{"formula": "Mo2O3", "sg": "R-3c", "xc": "a test of r2SCAN+U's magnetic order (no splitting calculated)", "remark": "not an altermagnet", "mean altermagnetic splitting in HSE06 [eV]": 0.000}
{"formula": "NiFeHTeO6", "sg": "Pc", "xc": "a test of r2SCAN+U's magnetic order (no splitting calculated)", "remark": "not an altermagnet", "mean altermagnetic splitting in HSE06 [eV]": 0.000}
{"formula": "SrCoAs2O7", "sg": "P21/c", "xc": "a test of r2SCAN+U's magnetic order (no splitting calculated)", "remark": "not an altermagnet, but too close in energy to one to be ranked", "mean altermagnetic splitting in HSE06 [eV]": 0.000}
{"formula": "AlTi2O4 (aluminum titanium oxide)", "sg": "#227", "xc": "a test of r2SCAN+U's magnetic order (no splitting calculated)", "remark": "not an altermagnet", "mean altermagnetic splitting in HSE06 [eV]": 0.000}
{"formula": "Cs2Mn2InAsF6", "sg": "#20", "xc": "DFT-HSE06", "mean altermagnetic splitting in HSE06 [eV]": 0.129}
{"formula": "Ru2O5 (ruthenium oxide)", "sg": "#15", "xc": "DFT-HSE06", "mean altermagnetic splitting in HSE06 [eV]": 0.090}
{"formula": "Ag2VO(P2O7)", "sg": "#14", "xc": "a test of r2SCAN+U's magnetic order (no splitting calculated)", "remark": "not an altermagnet", "mean altermagnetic splitting in HSE06 [eV]": 0.000}
{"formula": "Ni5SnF12 (nickel tin fluoride)", "sg": "#109", "xc": "DFT-HSE06", "mean altermagnetic splitting in HSE06 [eV]": 0.043}
{"formula": "Co3MnF12 (cobalt manganese fluoride)", "sg": "#15", "xc": "a study of an altermagnet's splitting in HSE06 (with r2SCAN's k-mesh correction)", "remark": "from a coarse k-mesh", "mean altermagnetic splitting in HSE06 [eV]": 0.005}
{"formula": "BaMn2P2 (barium manganese phosphide)", "sg": "#139", "xc": "a test of r2SCAN's magnetic order (no splitting calculated)", "mean altermagnetic splitting in HSE06 [eV]": 0.000}
{"formula": "brown phase BaNd2CuO5", "xc": "a test of r2SCAN's magnetic order (no splitting calculated)", "mean altermagnetic splitting in HSE06 [eV]": 0.000}
{"formula": "GaV2O4", "sg": "I41/amd", "xc": "DFT-HSE06", "mean altermagnetic splitting in HSE06 [eV]": 0.196}
{"formula": "Bi2O3(SeO4)", "sg": "#4", "xc": "a test of r2SCAN's magnetic order (no splitting calculated)", "remark": "not an altermagnet", "mean altermagnetic splitting in HSE06 [eV]": 0.000}
{"formula": "TiBO3", "sg": "#15", "xc": "a test of r2SCAN's magnetic order (no splitting calculated)", "remark": "not an altermagnet", "mean altermagnetic splitting in HSE06 [eV]": 0.000}
{"formula": "V3O4 (vanadium oxide)", "sg": "#109", "xc": "DFT-HSE06", "mean altermagnetic splitting in HSE06 [eV]": 0.053}
{"formula": "Mn2VI6", "sg": "Pnnm", "xc": "DFT-HSE06", "mean altermagnetic splitting in HSE06 [eV]": 0.038}